DFT results

wurtzite Al0.75Sc0.25N doped with 16.7% Ga on the cation sites, stress-free, one quasi-random Al28Sc12Ga8N48 cell by r2SCAN meta-GGA (remark: the same calculation in r2SCAN+rVV10 missed its lab check) -> electromechanical coupling kt² 11.9 %
Ni(CH3)Cl adsorbed on Al/Ni-terminated NiAl(110) by r2SCAN+rVV10//rev-vdW-DF2 (remark: the same calculation in rev-vdW-DF2 missed its lab check) -> formation energy (against Ni(s), CH4(g), HCl(g) and H2(g)) -0.06 eV
single gas-phase pair of neutral In and Sn atoms, lowest electronic state found, relative to the separate atoms by scalar-relativistic LDA (remark: not checked against measurements) -> interaction energy (2.4 Å apart) -1.968 eV
gas-phase reaction MoF5(OMe) → MoF5 + OMe by r2SCAN-D4//PBE0-D3(BJ) (remark: not checked against measurements) -> bond dissociation enthalpy at 298 K 288.1 kJ/mol
2H-WS2 (P63/mmc, No. 194), cadmium dopant on a tungsten site by HSE06 hybrid DFT -> distance from the Cd atom to its nearest neighbour, S (charge 0) 2.57 Å, displacement of the Cd atom from the lattice site (charge 0) 0.13 Å, distance from the Cd atom to its nearest neighbour, S (charge -1) 2.57 Å, displacement of the Cd atom from the lattice site (charge -1) 0.07 Å, distance from the Cd atom to its nearest neighbour, S (charge -2) 2.56 Å, displacement of the Cd atom from the lattice site (charge -2) 0.04 Å
amorphous Si28B6P4O75 (BPSG, 3 B : 2 P : 14 Si), reaction Si-O + HF → Si-F + H-O of one molecule with one Si-O bond, at one 1.61 Å bond picked as typical, with the attacked Si bonded to 4 O, and the leaving O to 2 Si at an angle of 150° to the bond by r2SCAN+rVV10 (remark: this method missed its lab check on reaction energies; the glass is a bond-switching model) -> free energy of reaction (each gas at 1 bar, 25 °C) 0.53 eV, free energy of reaction (each gas at 1 bar, 400 °C) 1.07 eV, free energy of reaction (each gas at 1 bar, 900 °C) 1.77 eV
GaAs (F-43m, No. 216), ordered alloy with Si substituting for 1 of 8 As atoms, neutral Ga8As7Si cell of symmetry F-43m, in tension along [111], other stresses relaxed by RPBE (remark: not checked against measurements; earlier instabilities weren't tested) -> ideal tensile strength (first peak of the true stress) 10.0 GPa, engineering tensile strain at the peak stress 15 %, change in the ideal tensile strength from the pure host's 4.6 %
dissociative electron attachment to gas-phase WF4(NH2) yielding WF3(NH2)⁻ + F by B2GP-PLYP-D3(BJ)//ωB97X-D3(BJ) (remark: not checked against measurements) -> thermochemical threshold energy at 0 K 3.94 eV
gas-phase dissociative ionization e⁻ + AlMe(SiMe3) → AlMe + SiMe3⁺ + 2 e⁻ by PBE0-D3(BJ)//ωB97X-D3(BJ) (remark: not checked against measurements) -> thermochemical threshold energy at 0 K 7.77 eV
amorphous InGaZnO4 of low density (4.75 g/cm³), O atom (bonded to 1 In and 2 Ga at 1.87 to 2.05 Å), defect-free, quenched sample 6 by r2SCAN meta-GGA (remark: such values missed their lab check; a learned potential made the glass) -> quadrupole coupling C_Q of ¹⁷O 6.75 MHz, field-gradient asymmetry η 0.03
H-stacked WS2-on-MoS2 bilayer in AbA BaB registry, sites lettered from the bottom, anions in capitals, strained to a common lattice, doped by two symmetric gates, carriers at 300 K, atoms held fixed by r2SCAN+rVV10 (remark: not checked against measurements) -> share of the carriers on layer 1 from the bottom with 3×10¹³ holes per cm² 0.42, share of the carriers on layer 2 from the bottom with 3×10¹³ holes per cm² 0.58, share of the carriers on layer 1 from the bottom with 1×10¹³ holes per cm² 0.40, share of the carriers on layer 2 from the bottom with 1×10¹³ holes per cm² 0.60, share of the carriers on layer 1 from the bottom with 0.3×10¹³ holes per cm² 0.40, share of the carriers on layer 2 from the bottom with 0.3×10¹³ holes per cm² 0.60
α-cristobalite SiO2(101) surface with a single-silanol density of 4.9 nm⁻², reaction O-AlMeCl* + NH3 → O-AlCl(NH2)* + CH4 (co-reactant's ligand exchange; following O-H* + AlMe2Cl → O-AlMeCl* + CH4; the grafted Al is bonded to one O and one OH of the surface), 1.63 nm² cell by RPBE//r2SCAN+rVV10 (remark: r2SCAN+rVV10 missed its lab check on barriers; the saddle covers only part of the step) -> activation barrier (from the adsorbed state) 1.38 eV, transition-state energy (relative to the separated reactants) 0.38 eV, reverse barrier (from the adsorbed products) 1.09 eV
a-In-Ga-Zn-O (In:Ga:Zn = 3:2:1) containing an H_i defect, Fermi level at the conduction band minimum, against ½H2 by r2SCAN meta-GGA (remark: a learned potential made the glass; not checked against measurements) -> standard deviation over sites of the formation energy (charge +1) 0.22 eV, standard deviation over sites of the formation energy (charge -1, counting only the hydride at -1) 0.28 eV
bare RuAl(110), Ru atom (in C12H13Ru; bonded to 7 C, and to 2 Al and Ru of the surface) of reacted (benzene)(1,3-cyclohexadiene)ruthenium (split into C12H13Ru (on Al and Ru) and H (on Ru)), coverage 1.00 per nm² by PBEsol ΔSCF on r2SCAN+rVV10 geometries (remark: its lab check passed, but had no case like this; its calibration, in a metal, may not carry over; other products may be lower; less sure for a transition metal in a compound) -> core-level Ru 3d5/2 binding energy (from the Fermi level, calibrated to one measured line) 279.79 eV
peroxo defect of charge +2 arising from hole self-trapping in noncrystalline In-Ga oxide (In:Ga molar ratio 1:1), on atoms within a few Å of an O site at the top of the valence band, originally bonded to In at 2.04 Å, In at 2.10 Å, In at 2.11 Å by DD-PBE0 (remark: a learned potential made the glass; not checked against measurements, and a related check on crystals missed; one site in one model) -> transition level below conduction band (+2/0) 2.01 eV, transition level above valence band (+2/0) 1.47 eV
N at the coincidence interface of Rh(111) with N-terminated WC-type TaN(0001), substituting on the most open Rh site, one solute atom per 1.00 nm², matched at 16:13 surface cells, rotated by 13.9°, TaN strained by 1.5% and 1.5% by r2SCAN meta-GGA (remark: not checked against measurements; an idealized interface, with no sites tried inside the TaN; the solute relaxes over 1 Å off that site) -> segregation energy from an interstitial site in bulk Rh (negative if bound) 0.84 eV